Simulation summary

- cesium copper gold selenide (Cs$_{16}$Cu$_{15}$AuSe$_{16}$) [No. 12]: HSEsol calculated band gap 2.41 eV
- Cu54Au11 [P-6]: r²SCAN shear modulus 42 GPa, Young's modulus 115 GPa